compound  space group  system  method  remark  phonon frequency f_50 at 50% of the accumulated κ_ph [THz]  MFP below which phonons contribute 50% of the lattice thermal conductivity [nm]
alpha-Al₂O₃  -  Al vacancy, q = -3, defect density 1×10²⁰ cm⁻³, RTA at 300 K, without phonon-carrier scattering  r2SCAN + T-matrix and Boltzmann transport  this method missed its lab check on dopants that give free carriers; the defect's scattering is probably a little low; the change in the bonds probably reaches beyond the atoms calculated; a lower structure may have been missed; this charge state may not be the stable one  3.9  63
4H-SiC  -  Sr replacing Si, 1×10²⁰ cm⁻³ defects of charge -2 on quasi-cubic Si sites of the 4H lattice, at 300 K within the RTA, ignoring scattering by free carriers  HSE06 (partly with r2SCAN force constants) + T-matrix and Boltzmann transport  the same calculation in r2SCAN missed its lab check on dopants that give free carriers; the defect's scattering is probably a little low; may not be converged in the phonon mesh; from a small supercell, whose images affect the defect strongly  3.9  230
c-BN  -  Ge replacing B, q = +1, defect density 1×10²⁰ cm⁻³, RTA at 300 K, without phonon-carrier scattering  PBEsol (partly with r2SCAN force constants) + T-matrix and Boltzmann transport  the same calculation in r2SCAN missed its lab check on dopants that give free carriers; the defect's scattering is probably a little low; from a small supercell, whose images affect the defect strongly  12  82
AlN  -  Re replacing Al, defect density 1e20 cm-3, +2 charge state, 2 unpaired spins, 300 K, BTE-RTA, electron-phonon scattering not included  r2SCAN + T-matrix and Boltzmann transport  this method missed its lab check on dopants that give free carriers; the defect's scattering is probably a little low; leaves out scattering by the defect's spin or reorientation  6.8  46
diamond (C)  -  substitutional Fe atom, uncharged defects at 1E20/cm3, 300 K, relaxation-time approx.  PBEsol (partly with r2SCAN force constants) + T-matrix and Boltzmann transport  the same calculation in r2SCAN missed its lab check; from a small supercell, whose images affect the defect strongly  5.9  510
MgO  -  Fe at an interstitial site, defect density 1e20 cm-3, +2 charge state, 4 unpaired spins, 300 K, BTE-RTA, electron-phonon scattering not included  r2SCAN + T-matrix and Boltzmann transport  this method missed its lab check on dopants that give free carriers; the defect's scattering is probably a little low; leaves out scattering by the defect's spin or reorientation; rough, as an atom is too loosely held to be harmonic  6.3  20
rhombohedral ZnInGaO₄  R3m, no. 160  Se replacing O, ordered configuration, O site (1 Ga, 3 Zn neighbors), charge state q = 0, n_def = 1 × 10²⁰ cm⁻³, T = 300 K, BTE-RTA  PBEsol (partly with r2SCAN force constants) + T-matrix and Boltzmann transport  the same calculation in r2SCAN missed its lab check; the real, disordered material conducts heat much less well  1.3  230
GaAs  -  C replacing As, q = -1, defect density 1×10²⁰ cm⁻³, RTA at 300 K, without phonon-carrier scattering  r2SCAN + T-matrix and Boltzmann transport  this method missed its lab check on dopants that give free carriers; the defect's scattering is probably a little low  1.5  280
Si  -  Ag at an interstitial site, q = +1, defect density 1×10²⁰ cm⁻³, RTA at 300 K, without phonon-carrier scattering  PBEsol (partly with r2SCAN force constants) + T-matrix and Boltzmann transport  the same calculation in r2SCAN missed its lab check on dopants that give free carriers  1.7  220